DFT results

AlCuTe<sub>2</sub> (space group I-42d) | GGA-PBEsol | volume: 26.9 Å³/atom
SnIn<sub>2</sub>ZnN<sub>4</sub> (space group I-42m) | r2SCAN meta-GGA | volume: 14.5 Å³/atom
Pb3CdSTe3 (space group R3m) | r2SCAN meta-GGA | volume: 30.9 Å³/atom
Cu<sub>3</sub>AsTe<sub>4</sub> (space group I-42m), under uniaxial strain of +2% in the [100] direction | PET-OMat-S (machine-learned potential) | volume: 27.3 Å³/atom